First-principles data

With HSE06, we obtain for triclinic NiTi7V7O28P (space group P1) a calculated density of 3.86 g cm⁻³ and a decomposition energy ΔEd (compound minus competing phases) of 68 meV atom⁻¹.